Calculated properties

Nb2PtPd3 in Pmm2 was studied in r2SCAN, where its E_form equals -0.54 eV/atom.
Within CHGNet 0.3.0 (machine-learned potential), Mg₂MoO₅ in C2 is found to have a bulk elastic modulus of 78 GPa.